Simulation summary

r2SCAN predicts that Co in an interstitial position in 3C-SiC (defect charge +1, spin magnetic moment 2 μB) has a Co self-force constant along the softest principal axis of 16.0 eV/Å², an intermediate principal value of the onsite force-constant tensor Φii of the cobalt atom of 19.5 eV/Å² and a largest eigenvalue of the on-site force-constant matrix of Co of 19.5 eV/Å².